{"compound": "Na2ZnSiSe4", "space_group": "Pc", "method": "r2SCAN+rVV10", "mass density [g/cm³]": 3.86, "decomposition energy (negative if stable) [meV per atom]": 33, "cohesive energy Ec [eV per atom]": 3.37}